Calculated properties

At the r2SCAN+rVV10 level, As1 Sb1 Sn1 (P4/nmm, #129) shows a hyperbolic bandwidth of 0.00 eV, a C* (CIE L*C*h) of 1, a lightness L* of 93, an a* of -1, a colour coordinate b* of -1 and a plasma energy (minimum over polarisation directions) of 6.50 eV.

According to r2SCAN meta-GGA, Ag1 Al5 H2 O10 Pd2 (R-3m, #166) has a hyperbolic bandwidth of 0.71 eV, a C* (CIE L*C*h) of 1, a lightness L* of 44, an a* of 0.00, a colour coordinate b* of 0.0 and a plasma energy (minimum over polarisation directions) of 0.02 eV.

At the r2SCAN meta-GGA level, C2 Ga1 Hf4 (Cmcm, #63) shows a hyperbolic bandwidth of 0.00 eV, a C* (CIE L*C*h) of 1, a lightness L* of 71, an a* of 1, a colour coordinate b* of 0.0 and a plasma energy (minimum over polarisation directions) of 2.69 eV.

According to r2SCAN meta-GGA, CrB-type ScSi has a hyperbolic bandwidth of 0.42 eV, a C* (CIE L*C*h) of 4, a lightness L* of 71, an a* of 0.00, a colour coordinate b* of -4 and a plasma energy (minimum over polarisation directions) of 2.37 eV.